Computed values

## wurtzite ZnO (space group P63mc), N on O's site next to a vacancy of Zn, charge +1, spin 1, about C1 symmetry, nucleus: Zn with 3 O at 1.92 to 1.94 Å and 1 N at 2.16 Å, 2.16 Å from the atom with the most spin
HSE06 results
quadrupole coupling constant of ⁶⁷Zn: 31.3 MHz
electric field gradient asymmetry parameter: 0.14
atomic spin population (Voronoi partitioning): 0.053 electrons
s-projected spin magnetization within the atom's PAW sphere: 0.008 electrons
site-projected net spin of p character (PAW sphere): 0.022 electrons
d contribution to the site's PAW-sphere spin magnetisation: 0.016 electrons

## IGZO (InGaZnO4) (space group P2/m), Se on the O site (Se_O), Ga and Zn ordered in rows, charge +3, spin 1/2, on the O site with 1 Ga and 3 In at a mean 2.15 Å, about C1 symmetry, nucleus: Zn with 4 O at 1.94 to 2.15 Å, 2.92 Å from the atom with the most spin
r2SCAN on HSE06 geometries results
remark: this charge is never the stable one
quadrupole coupling constant of ⁶⁷Zn: 33.3 MHz
atomic spin population (Voronoi partitioning): 0.001 electrons